Calculated properties

Crystal  Space group  Case  Functional  Remark  Result
monoclinic HfO2  P21/c  Ti on Hf's site next to interstitial N, charge +2, spin 1/2, about C1 symmetry, nucleus: Ti with 7 O at 1.88 to 2.22 Å and 1 N at 2.59 Å, part of the defect, 2.59 Å from the atom with the most spin  r2SCAN on HSE06 geometries  not checked against measurements  C<sub>Q</sub>(⁴⁷Ti) -34.5 MHz
rutile titanium dioxide  -  ruthenium atom occupying a titanium lattice site (RuTi), charge +2, spin 1, about C2 symmetry, nucleus: Ti with 6 O at 1.83 to 2.12 Å, 3.04 Å from the atom with the most spin, mean of 2 alike  HSE06  not checked against measurements  C<sub>Q</sub>(⁴⁷Ti) -16.6 MHz; quadrupole asymmetry parameter 0.88